With r2SCAN, we obtain for K2SeF6 in P-3m1 a density of 3.35 g/cm³, an energy above competing phases of 12 meV/atom and a cohesive energy of 3.44 eV/atom.

With r2SCAN, we obtain for TiGeSi in Cmcm a density of 5.43 g/cm³, an energy above competing phases of 83 meV/atom, a cohesive energy of 4.86 eV/atom and a states at Fermi level of 0.28 per eV per atom.

Calculations on YbZnSi in P63/mmc with r2SCAN yield a density of 7.57 g/cm³, an energy above competing phases of -37 meV/atom, a cohesive energy of 3.31 eV/atom and a states at Fermi level of 0.55 per eV per atom.

Calculations on ZnGa3TiN5 in C2221 with r2SCAN yield a density of 5.62 g/cm³, an energy above competing phases of 36 meV/atom and a cohesive energy of 4.64 eV/atom.

With r2SCAN, we obtain for Zr7Sn in P4/mmm a density of 6.85 g/cm³, an energy above competing phases of 49 meV/atom, a cohesive energy of 5.55 eV/atom and a states at Fermi level of 1.00 per eV per atom.

Calculations on chalcopyrite MgSiN2 in I-42d with r2SCAN yield a density of 3.16 g/cm³, an energy above competing phases of 33 meV/atom and a cohesive energy of 5.33 eV/atom. As measured, MgSiN2 (Pna21) has a density of 3140 kg/m³ (ceramic, 300 K).

Calculations on Na4Nb3SbO12 in R-3 with r2SCAN yield a density of 4.84 g/cm³, an energy above competing phases of 11 meV/atom and a cohesive energy of 5.50 eV/atom.

Calculations on AcTeSe in P4/nmm with r2SCAN yield a density of 7.65 g/cm³, an energy above competing phases of 14 meV/atom, a cohesive energy of 4.65 eV/atom and a states at Fermi level of 0.20 per eV per atom.